First-principles data

* ordered GeTe₀.₅Se₀.₅, sheet: DFT (LDA) (remark: doubtful: it includes the strain energy of another functional's geometry) energy of mixing from GeSe and GeTe as such sheets 10.35 meV/atom